Calculated properties

Task: estimate the r²SCAN result for tetragonal ZnLiRbSe2 [I-4m2].
Answer: energy of formation -1.27 eV per atom

Task: estimate the vdW-DF3-opt1 result for Mo2WB6 [R-3m].
Answer: energy of formation -0.24 eV per atom

Q: What does GGA-PBEsol give for tetragonal Al2GaHf [P4/mmm]?
A: The energy of formation is -0.39 eV per atom.

Q: What does PET-OMat-S (machine-learned potential) give for monoclinic Cd2PdRb2Cl8 [C2/m]?
A: The energy of formation is -1.39 eV per atom.

Q: What does optB88-vdW give for hexagonal RuInAs [P-62m]?
A: The energy of formation is 0.22 eV per atom.

Task: estimate the HSE result for rhombohedral Zn3Hg2S2Se3 [R3m] (remark: doubtful: it includes the strain energy of another functional's geometry).
Answer: energy of formation -0.61 eV per atom

Q: What does HSE give for hexagonal Ni2VIn3Se6 [P-62m]?
A: The energy of formation is -0.22 eV per atom.

Q: What does GGA-PBEsol give for rhombohedral Ga4PAs2Sb [R3m]?
A: The energy of formation is -0.25 eV per atom.

Task: estimate the optB88-vdW result for rhombohedral Hg3ZnTe4 [R3m].
Answer: energy of formation -0.16 eV per atom

Q: What does BEEF-vdW give for cubic RhRuHfMg [F-43m]?
A: The energy of formation is -0.64 eV per atom.

Q: What does r²SCAN give for hexagonal RbIBr2 (rubidium dibromoiodide) [P63/mmc]?
A: The energy of formation is -1.19 eV per atom.

Task: estimate the r²SCAN+SOC result for HfRh2Zn [P4/mmm].
Answer: energy of formation -0.88 eV per atom

Q: What does optB88-vdW give for orthorhombic AgPd2Ca2 [Immm] (remark: doubtful: it includes the strain energy of another functional's geometry)?
A: The energy of formation is -0.68 eV per atom.

Task: estimate the PET-OMat-S (machine-learned potential) result for hexagonal GaHf2N [P63/mmc].
Answer: energy of formation -1.15 eV per atom

Q: What does MACE-MPA-0 (machine-learned potential) give for orthorhombic ZrSc2N3 [Immm]?
A: The energy of formation is -1.94 eV per atom.

Q: What does r²SCAN give for NaSe [P-62m]?
A: The energy of formation is -0.98 eV per atom.
In experiments on NaSe (P-62m), the formation enthalpy is -46.4 kcal/mol (298 K).

Task: estimate the optB88-vdW result for tetragonal Rh3Ti2Mg [P4/mmm].
Answer: energy of formation -0.79 eV per atom

Q: What does r²SCAN+rVV10 give for tetragonal ZnWNb2 [P4/mmm]?
A: The energy of formation is -0.04 eV per atom.

Task: estimate the SevenNet-0 (machine-learned potential) result for orthorhombic AlKRbF5 [Pmmm].
Answer: energy of formation -3.23 eV per atom

Q: What does mBEEF give for orthorhombic HgCu2SiSe2Te2 [Fmm2]?
A: The energy of formation is -0.22 eV per atom.

Q: What does optB86b-vdW give for tetragonal Ru2GeAl [P4/mmm]?
A: The energy of formation is -0.47 eV per atom.

Task: estimate the r²SCAN result for rhombohedral Ca4As2ClI [R-3m].
Answer: energy of formation -1.82 eV per atom

Q: What does LDA give for Sc2LaAl9 [R-3m]?
A: The energy of formation is -0.38 eV per atom.

Task: estimate the PET-MAD-S 1.6 (machine-learned potential) result for orthorhombic Pt4MoNb [Pmmm].
Answer: energy of formation -0.57 eV per atom